Calculated properties

r²SCAN+rVV10, averaged at 300 K gives spinel magnesium orthogermanate a mean hole mass of 2.50 mₑ. HSE06 with spin-orbit coupling where it matters, at 300 K predicts that Ga3AlN4 [No. 6] has a density-of-states mass of the electrons in HSE06 of 0.24 mₑ. r²SCAN predicts that FeTe2 [Pa-3] has a bulk modulus of 35 GPa. r²SCAN+rVV10 predicts that Ba2YInSe5 [Cmc21] has a shear modulus of 23 GPa and a Young's modulus of 58 GPa.